DFT results

Task: estimate the r²SCAN on r²SCAN+rVV10 geometries result for a surface Zn atom (bonded to 3 O, and to N of the adsorbate; 1.5 Å below the adsorbate-free surface's top heavy atom) beside intact adsorbed SiMe3(NMe2) on bare, unpassivated amorphous InGaZnO4 (surface coverage 0.86 nm⁻²) (remark: one small patch, and a learned potential made the glass).
Answer: Bader effective charge of zinc in the ground state 1.27 e and Bader charge on core-ionised Zn, counting the hole's positive charge 1.84 e